First-principles data

Cu$_{2}$RuZr$_{3}$ (P$\bar{3}$m1) was studied in DFT-r2SCAN, where its zirconium 4d density of states at the Fermi energy per eV per zirconium atom equals 1.06, its ruthenium 4d density of states at the Fermi energy per eV per ruthenium atom equals 0.27 and its copper 3d density of states at the Fermi energy per eV per copper atom equals 0.19.

Mo$_{3}$V$_{2}$Nb$_{3}$ (Immm) was studied in DFT-r2SCAN, where its niobium 4d density of states at the Fermi energy per eV per niobium atom equals 0.47, its vanadium 3d density of states at the Fermi energy per eV per vanadium atom equals 1.18 and its molybdenum 4d density of states at the Fermi energy per eV per molybdenum atom equals 0.50.